First-principles data

* RuCoNi$_2$ (R-3m): PBE+D2 electronic density of states near the Fermi level (within about 0.2 eV) 1.338 states/eV per atom, Fermi velocity averaged over the Fermi surface 2.917 10⁵ m/s, spin polarization around the Fermi energy -33.14 %, highest spin moment of any atom 1.793 μ_B
* GdCo$_4$B (P6/mmm): PBE+U formation enthalpy -0.27 eV/atom
* NaK3H4 (Pmmm): LDA harmonic mean of the directional hole effective masses 0.991 m0, arithmetic mean of the Voigt and Reuss shear moduli 13.34 GPa, isotropic Young's modulus in the Voigt–Reuss–Hill (VRH) scheme 32.39 GPa, ν$_{VRH}$ 0.214, aggregate compressional wave velocity V$_P$ 4.796 km/s
* rutile HfO$_2$: BLYP incompressibility 199 GPa [lab value: HfO2 (PbCl2 type, Pnma): bulk modulus = 340 GPa]